{"formula": "Pd7Cu", "sg": "Fmmm, no. 69", "xc": "GGA-PBEsol", "volume [Å^3/atom]": 14.2}
{"formula": "HgCd4SSe4", "sg": "R3m, no. 160", "xc": "GGA-PBEsol", "volume [Å^3/atom]": 27.7}